Simulation summary

gas-phase reaction Ge(CH2tBu)Cl3 → GeCl3 + CH2tBu by a collision-limit estimate on CCSD(T)//PBE0-D3(BJ) (remark: not checked against measurements) -> log10 of an upper bound on the high-pressure rate constant in s⁻¹ at 200 °C -16.2, log10 of an upper bound on the high-pressure rate constant in s⁻¹ at 300 °C -9.8, log10 of an upper bound on the high-pressure rate constant in s⁻¹ at 400 °C -5.3
gas-phase reaction TaCl4(dmp) → TaCl4 + dmp, dmp: 3-dimethylaminopropyl by a collision-limit estimate on ωB97M(2)//PBE0-D3(BJ) (remark: not checked against measurements) -> log10 of an upper bound on the high-pressure rate constant in s⁻¹ at 200 °C -13.9, log10 of an upper bound on the high-pressure rate constant in s⁻¹ at 300 °C -7.7, log10 of an upper bound on the high-pressure rate constant in s⁻¹ at 400 °C -3.4
gas-phase reaction MoMeF5 → MoF5 + Me by a collision-limit estimate on r2SCAN-D4//PBE0-D3(BJ) (remark: not checked against measurements) -> log10 of an upper bound on the high-pressure rate constant in s⁻¹ at 200 °C 5.4, log10 of an upper bound on the high-pressure rate constant in s⁻¹ at 300 °C 7.8, log10 of an upper bound on the high-pressure rate constant in s⁻¹ at 400 °C 9.4
gas-phase reaction [Ti(OMe)4]2 → 2 Ti(OMe)4 by a collision-limit estimate on ωB97M-V//PBE0-D3(BJ) (remark: not checked against measurements) -> log10 of an upper bound on the high-pressure rate constant in s⁻¹ at 200 °C 9.6, log10 of an upper bound on the high-pressure rate constant in s⁻¹ at 300 °C 11.3, log10 of an upper bound on the high-pressure rate constant in s⁻¹ at 400 °C 12.5